At the rev-vdW-DF2 level, the cleavage of CH$_{3}$CH(CH$_{2}$)CH$_{3}$* into CH$_{3}$C(CH$_{2}$)CH$_{3}$* and H* on Al/Cu-terminated η2-CuAl(001) (setting with b shortest and a longest) (remark: not checked against measurements) shows an energy change of the surface reaction, each species adsorbed on its own of 0.27 eV.